Formula & Space group & Case & Method & Cell volume per atom [Å3/atom] \\
\hline
Cl6 Li2 Te1 & P-31m & uniaxial strain ∥ [1-100]: +3% & SevenNet-l3i5+D3(BJ) (machine-learned potential) & 23.6 \\